## a-SiO2 (4.1 OH/nm²), reaction O-H* + Mo(NtBu)2(NMe2)2 → O-Mo(NtBu)2(NMe2)* + HNMe2 (Mo(NtBu)2(NMe2)2 = bis(tert-butylimido)bis(dimethylamido)molybdenum) at a full inhibitor layer of trimethoxy(propyl)silane (bound by Si(nPr)(OMe)3 + H* → SiC5H13O2* + CH4O; 2.8 per nm²), 10 Pa gas pressure, 1.45 nm² cell
transition-state theory on rev-vdW-DF2//r²SCAN+rVV10 results
remark: not checked against measurements; from a constrained structure, not a true saddle; one patch of a glass that a learned potential made; the final products' energy is unknown; the slab has a lower form; with estimated vibrations
log10 of net reaction events per site per second at 150 °C, disregarding competing reactions: -64.3
log10 of net reaction events per site per second at 250 °C, disregarding competing reactions: -53.5
log10 of net reaction events per site per second at 350 °C, disregarding competing reactions: -46.2